Calculated properties

Compound & Symmetry & Theory & Rms displacement at 298 K (Li, a) [Å] & Rms displacement at 298 K (Li, b) [Å] & Rms displacement at 298 K (Li, c) [Å] & Rms displacement at 298 K (Co, a) [Å] & Rms displacement at 298 K (Co, b) [Å] & Rms displacement at 298 K (Co, c) [Å] \\
\hline
Li2CoSnS4 & Pc & DFT (r2SCAN) & 0.148 & 0.146 & 0.146 & 0.108 & 0.106 & 0.110 \\